Simulation summary

Compound  System  Method  Remark  Distance from the vacant site to Sb (the 4 nearest Sb) [Å]
Al1 Sb1  Al vacancy, charge state -3  HSE06  from a small supercell, whose images affect the defect strongly; a lower structure may have been missed; this charge state may not be the stable one  2.39